First-principles data

| Formula | Symmetry | System | Theory | Remark | Result |
|---|---|---|---|---|---|
| cubic CaLaCuGa(110) surface | F$\bar{4}$3m | 10.2 Å film | r2SCAN | - | mean distance to the nearest neighbour 2.956 Å; distance between the film's outermost nuclei 8.162 Å; shortest distance between two atoms 2.894 Å |
| Co2PtNi8 | C2/m | - | PBEsol+SOC | - | magnetic moment 0.8 μB per atom |
| monoclinic NiPtBi$_3$ | P2$_1$/m | - | r2SCAN | - | bulk modulus 71 GPa |
| CdZn4Te5 | I-4 | - | PET-OMat-S (machine-learned potential) | - | shear modulus (Hill average) 19.34 GPa; Young's modulus (Hill average) 50.13 GPa; elastic constant C11 62.08 GPa; elastic constant C12 28.00 GPa; elastic constant C13 33.00 GPa; elastic constant C33 57.05 GPa |
| tetragonal Sn$_8$GeSi$_7$ | P$\bar{4}$ | Sn-site In (In$_\text{Sn}$) (site 2 of 4), 1 in 16 | r2SCAN | - | calculated gap between filled and empty levels 0.000 eV |
| rhombohedral CdHg$_3$Se$_2$Te$_2$(11$\bar{2}$0) surface | R3m | 8.9 Å film | HSE06 | doubtful: it includes the strain energy of another functional's geometry | surface energy 0.1 J/m² |
| Zr8NO2 | P-3m1 | (10-10) surface, 11.7 Å film | r2SCAN | - | density of states within about 0.2 eV of the Fermi level 0.871 states/eV per atom |
| Ti3Rh | Cmcm | Nb substituting for Ti (site 1 of 2), 1 in 24 | r2SCAN | - | density of states within about 0.4 eV of the Fermi level 0.915 states/eV per atom |
| monoclinic Pt$_9$Ag$_5$Au | Cm | - | PBEsol | - | volume 16 Å³ per atom |
| MnFe5GeGa | Amm2 | - | PBEsol | - | magnetic moment 1.4 μB per atom |
| HfZr2Cr2N5 | C2/m | - | PBEsol+DMFT | - | largest lasting moment of a d shell in the paramagnet 2.343 μB; largest instantaneous moment of a d shell 2.779 μB |
| spinel zinc gallate | - | Zn-site Ni (Ni$_\text{Zn}$), 1 in 4 | PBEsol | - | net spin moment of the cell 2 μB; largest spin moment on one atom 1.514 μB |
| trigonal Zr$_2$C (dizirconium carbide) | P$\bar{3}$m1 | Zr-site Ti (Ti$_\text{Zr}$), 5.56% Ti | r2SCAN | - | density of states within about 0.4 eV of the Fermi level 0.744 states/eV per atom |
| WCl4 | C2/m | Te substituting for Cl (site 1 of 3), 1 in 24 | GW (G0W0 from r2SCAN) | - | calculated gap between filled and empty levels 1.229 eV |
| hexagonal La$_3$AuGa$_3$Ge$_2$ | P$\bar{6}$2m | - | PBEsol | - | volume 22 Å³ per atom |
| cubic Y$_2$IrNi | Fm$\bar{3}$m | neutral Y monovacancy (V$_\text{Y}$), 32-atom cell | optB88-vdW | - | density of states within about 0.4 eV of the Fermi level 0.518 states/eV per atom |
| monoclinic InTaO$_4$ (indium tantalate) | C2/m | (001) surface, 13.2 Å film | vdW-DF-cx | - | ionization energy 8.4 eV |
| rhombohedral PtCoO$_2$ | R$\bar{3}$m | Co-site Nb (Nb$_\text{Co}$), 1 in 7 | LDA | doubtful: it includes the strain energy of another functional's geometry | substitution energy -1.8 eV |
| monoclinic Pd$_3$Te$_2$Se$_2$ | Cm | - | r2SCAN | - | mean distance from Te to its 4 nearest neighbours 2.709 Å; mean distance from Se to its 4 nearest neighbours 2.651 Å |
| SrYAuSe3 | P21/m | (010) surface, 10.2 Å film | optB88-vdW | doubtful: it includes the strain energy of another functional's geometry | surface energy 0.8 J/m² |
| monoclinic CuIn$_2$Sb$_2$(001) surface | P2$_1$/c | 5.6 Å film | r2SCAN | - | mean distance to the nearest neighbour 2.626 Å; distance between the film's outermost nuclei 4.793 Å; shortest distance between two atoms 2.572 Å |
| Ti2WB2 | P4/mbm | (100) surface, 12.0 Å film | LDA | doubtful: it includes the strain energy of another functional's geometry | surface energy 3.8 J/m² |
| MgTiNi | P4/nmm | (100) surface, 4.5 Å film | r2SCAN | - | surface energy 1.8 J/m² |
| LiSbS | P21/m | (010) surface, 19.6 Å film | PET-MAD-S 1.6 (machine-learned potential) | doubtful: the cells may differ in a second way, such as a distortion that only some of them made, so their differences needn't come from the stated change | surface energy 0.4 J/m² |